DFT results

compound & symmetry & case & functional & remark & result \\
\hline
Y₂MoO₃(SeO₃)₃ & No. 2 & substitutional Zr impurity at the Y site (Zr_Y), Wyckoff position 2i (0.2, 0.18, 0.17), at the chemical potential limit that most favours the defect & r2SCAN with HSE06 band edges & further charges may be stable & defect formation energy at the valence band maximum (q = +1) -1.69 eV; defect formation energy at the valence band maximum (q = 0) 1.51 eV \\
NbAs & I41md & (001) surface, ending in Nb over As & r²SCAN & - & E_vac − EF 3.94 eV \\
α-quartz germania & No. 152 & defect pair of a substitutional Hf impurity at the Ge site and a substitutional Y impurity at the Ge site (Hf_Ge–Y_Ge) & r²SCAN & Hf_Ge–Y_Ge(0) is lower with its parts further apart; Hf_Ge–Y_Ge(-1) is lower with its parts further apart & E(0/1-) - E_VBM 1.36 eV \\
GaAl₇O₁₂(01-12) slab & No. 148 & terminated by half a layer of O, with 4 O and 4 Al beneath & r²SCAN & - & shift of the outer O atoms toward the vacuum, relative to the slab midplane 0.00 Å \\